| crystal | symmetry | system | theory | remark | result |
|---|---|---|---|---|---|
| gaseous MoCp(CO)3 | - | name: tricarbonyl(cyclopentadienyl)molybdenum | PBE0-D3(BJ)//ωB97X-D3(BJ) | not checked against measurements | vertical electron affinity (VEA) 2.12 eV; electron affinity E(optimized neutral) − E(optimized anion) 2.50 eV; anion vertical electron detachment energy (VEDE) 2.83 eV |
| rock-salt PdH | - | r2SCAN structure | PBEsol + Boltzmann transport with a constant relaxation time | the same calculation in r2SCAN missed its lab check on Hall coefficients for a constant mean free path; the lattice has imaginary phonons at 295 K in one or more functionals | low-field Hall coefficient R0 at T = 295 K -0.787 ×10⁻¹⁰ m³/C |
| gas-phase reaction SiH3(NMe2) → SiH4 + MeN=CH2 | - | - | r2SCAN-D4//PBE0-D3(BJ) | not checked against measurements | Δ‡H at 298 K (one step) 305.6 kJ/mol |
| ZrO2 in the tetragonal P42/nmc structure with Y replacing 3.12% of the cations and F replacing 1.56% of the anions | - | stress-free, one quasi-random Zr31YO63F cell | hybrid DFT (HSE06) | not checked against measurements | min(apc, bpc, cpc) 5.085 Å; median of the three pseudocubic lattice parameters 5.085 Å; max(apc, bpc, cpc) 5.210 Å |
| ZrO2 in the tetragonal P42/nmc phase with 6.25% yttrium and 6.25% niobium substitution on the cation sublattice | - | clamped to the polar phase's (001) plane at 0% biaxial strain, in its own lowest orientation, one quasi-random Zr28Y2Nb2O64 cell | DFT (PBEsol) | the same calculation in r2SCAN+rVV10 missed its lab check | orientationally averaged static dielectric constant, clamped cell 54.0; out-of-plane static permittivity at fixed strain, fourfold axis in plane 76.4; smallest principal component of the clamped static dielectric tensor 20.5; intermediate principal clamped static permittivity ε^S 64.3; largest principal static relative permittivity ε^S 77.3 |
| strained Si(001)-2x1:Cl (+1.5% in-plane, negative for compression) | - | reaction Sn (second layer) + Si (top layer) → Sn (top layer) + Si (second layer) (direct exchange between the top two layers; the two bonded atoms swap places directly, with no adatom or vacancy to help), 2.44 nm² cell | rev-vdW-DF2//r2SCAN+rVV10 | not checked against measurements | energy of reaction 0.04 eV |
| reaction in which H2O2 oxidises the Ge–Ge bond of the germanium model fragment Ge(GeH3)2F-GeH3 in an aqueous medium | - | 3 further explicit waters, etchant at 1 mol/L, multistep oxidation | LC-ωPBE-D3(BJ)/SMD//B3LYP-D4 | this method missed its lab check; the change with temperature is unreliable; ωB97M-V's barriers for Ge and SiGe are far above those from measured etch rates | base-10 logarithm of the per-bond Eyring rate in s⁻¹ at 80 °C and an etchant concentration of 1 mol L⁻¹ -11.7 |
| beta-Ga2O3 | - | W_Ga, in its lowest form at each charge | hybrid DFT (HSE06) | the supercell may bias an open shell's anisotropy; not checked against measurements | lowest principal value of the elastic dipole tensor for q = +1, EF = E_VBM (positive = expansive) 4.6 eV; intermediate principal value of the elastic dipole tensor (positive = expansive) for charge state +1, Fermi level at the VBM 5.6 eV; highest principal component of the elastic dipole tensor, P_max (charge state +1, Fermi level at the valence band maximum, positive for expansion of the host) 9.1 eV |
| ZnGaInO4 | P2/m, No. 10 | Va_In–Li_Zn pair, with its cations ordered, on the In site with 6 O neighbours at a mean 2.19 Å, net spin 3 μB at charge +1 and 2 μB at charge 0 | HISS + one-dimensional multiphonon theory with HSE06 coupling | the same atoms are lower as another defect; the carrier changes its orbital on the way; from an extrapolated curve; such values missed their lab check badly, and real capture can be far faster | direct MPE hole capture cross section at 300 K (initial charge 0) 6.1e-15 cm² |
| ScAl3 | Pm-3m, No. 221 | suspended (111)-oriented film, 0.71 nm in thickness,, 3 atomic layers, with 3.5 H atoms/nm² adsorbed in an ordered layer on the top face, 300 K, current along [1-21] | DFT (r2SCAN) | not checked against measurements | ballistic Landauer conductance per unit width at μ − EF = -0.2 eV 4.20 G₀/nm; ballistic Landauer conductance per unit width at μ − EF = -0.1 eV 3.46 G₀/nm; ballistic Landauer conductance per unit width at μ − EF = +0.1 eV 3.24 G₀/nm; ballistic Landauer conductance per unit width at μ − EF = +0.2 eV 4.42 G₀/nm |
| gaseous Co(acac)(CO)2 | - | acac: acetylacetonato | PBE0-D3(BJ) | a ground state's spin is unsure | dipole moment μ 2.06 D; energy of the highest-lying occupied molecular orbital -6.40 eV; theoretical HOMO-LUMO energy gap 4.74 eV; ZPE 336.7 kJ/mol; S° at T = 298 K 507 J/(mol K); harmonic IR peak position of the most intense band 2114 cm-1 |
| the gas-phase dissociative ionization e⁻ + Sn(CH2tBu)Cl3 → SnCl3⁺ + CH2tBu + 2 e⁻ | - | - | PBE0-D3(BJ)//ωB97X-D3(BJ) | not checked against measurements | thermodynamic threshold (T = 0 K) 11.47 eV |
| amorphous 3:1:2 indium-gallium-zinc oxide | - | interstitial H (charge 0; with a neutral H atom or a hole on O) | DFT (r2SCAN) | not checked against measurements; a learned potential made the glass; such forms are almost never the stable ones; most sites ionize in HSE06 | average overall EPR linewidth (standard deviation) from In, Ga and H hyperfine interactions for 9 sites 21.9 mT; rms width of the whole ESR spectrum from In, Ga and H hyperfine splittings (smallest of 9 sites) 12.9 mT; maximum standard deviation of the full EPR spectrum due to In, Ga and H hyperfine coupling among 9 sites 31.8 mT; 1σ spread over 9 sites in the rms width of the full EPR spectrum due to In, Ga and H hyperfine splittings 7.1 mT |
| 4H hexagonal CdZrO3 | - | stress-free, space group P1 | r2SCAN+rVV10 | not checked against measurements; the 4H hexagonal cell's phonons weren't tested | average length of the bonds to cadmium 2.262 Å; ECoN(Cd) 4.7; average length of the bonds to zirconium 2.099 Å; ECoN(Zr) 5.8 |
| interstitial H at the metastable form of the coincidence interface of RuAl(110) with O-terminated α-quartz SiO2(0001) | - | most stable site, one solute atom per 1.26 nm², matched at 10:6 surface cells, rotated by 0°, SiO2 strained by 1.1% and -1% | DFT (r2SCAN) | an idealized interface, with no sites tried inside the SiO2; the partner has distorted; the clean interface may be only metastable; may not be fully relaxed; the host has moments that may be an artifact; the interface was relaxed in a higher electronic state | r_min(H–Ru) measured from the solute 1.66 Å; r_min(H–Al) measured from the solute 1.89 Å; Bader partial charge of the H impurity atom -0.41 e; Voronoi volume VV of solute H 16.6 Å^3 |
| AlMe2Cl adsorbed on α-cristobalite SiO2(101) with 4.9 single silanols per nm² | - | coverage 0.61 per nm², intact | r2SCAN+rVV10 | - | total Bader charge summed over the adsorbate atoms, net of nuclear charge 0.07 e; VL shift upon adsorption 0.25 eV |